H2MgHgO2F2 [Pm]; r2SCAN-L; calculated band gap 1.6 eV
ZnPS₃ [P-1], freestanding sheet, 2L; HISS; me* 0.65 m0
ZrIrSi [Pnma], (100) surface, 9.8 Å film; DFT (r2SCAN); E_vac − EF 4.8 eV
TaCrGa [C2/m], Fe substituting for Cr, 1 in 12; DFT (r2SCAN) (remark: doubtful); substitution energy E_sub -1.3 eV